[r2SCAN] AgAuZr2 (space group I4/mmm): DOS near E_F (about ±0.2 eV) = 1.004 states/eV per atom, mean Fermi velocity ⟨v_F⟩ = 5.099 10⁵ m/s, free-carrier plasma energy in the c direction = 5.950 eV, (ρλ)_c = 8.922 10⁻¹⁶ Ω m²
[PBEsol] Cd2Sn2As2BiSb (space group C2), at 0.5 GPa: lowest optical phonon frequency at Γ (imaginary shown as negative) = 28.04 1/cm